CsRbK2Au2Sb2 in Pm (-1.5% biaxial strain in the (001) plane) was studied in HSE06 hybrid DFT, where its theoretical energy band gap equals 1.5 eV. Within DFT (PBEsol), trigonal CoPdSn2 in P-3m1 is found to have a compression modulus of 131 GPa. Within DFT-LDA, rhombohedral Si2Se3 in R-3m is found to have a compression modulus of 41 GPa. rhombohedral CsCl3 in R-3m was studied in MACE-MPA-0 (machine-learned potential), where its formation energy equals -1.2 eV/atom.